Simulation summary

DD-PBE0 on HSE06 geometries gives the Sc-In pair (Sc_Hf–In_Hf) in monoclinic HfO2 (charge -1, spin 1/2, about C1 symmetry, nucleus: Hf with 7 O at 2.02 to 2.28 Å, 4.63 Å from the atom with the most spin) (remark: a lower, rearranged state exists; the isotropic part lacks core polarization) a Hf-177 isotropic HFCC of 7.94 MHz and a ¹⁷⁷Hf dipolar HFC A_dip (A∥ = A_iso + 2A_dip) of 0.89 MHz.